Computed values

## Ga2 Mg1 Ni1 Pt4 [P4/mmm]
r2SCAN meta-GGA results
calculated bandgap energy: 0.0 eV

## Mg1 Pt2 Rh1 [P4/mmm]
r2SCAN meta-GGA results
plasma energy: 6.29 eV
root mean square (RMS) electron velocity on the Fermi surface: 5.88 ×10⁵ m/s
λ × ρ0: 7.93 ×10⁻¹⁶ Ω m²
lowest free-carrier plasma energy: 5.86 eV
ωp,max: 6.50 eV
ρλ along the most favorable axis: 7.68 ×10⁻¹⁶ Ω m²